Simulation summary

rhombohedral As₄Te₃ in R-3m was studied in r2SCAN+rVV10, with independent particles, where its optical constant k of the film at 193 nm equals 1.57 and its film RI at 193 nm equals 1.03.
Within Boltzmann equation in the hybrid HSE06, orthorhombic Ba₂ZnSe₃ in Pnma is found to have a coherence fraction κ_C/κ_L at 300 K (HSE06, BTE) of 13.27 %, a highest-to-lowest directional ratio of lattice thermal conductivity κ_l at 300 K obtained by solving the BTE with HSE06 of 2.04, a min. principal κ_L (300 K, BTE, HSE06) of 0.80 W/mK, a phonon ⟨Γ/ω⟩ at 300 K (HSE06, BTE) of 2.17 % and an average lattice thermal conductivity at 300 K (HSE06) of 1.09 W/mK.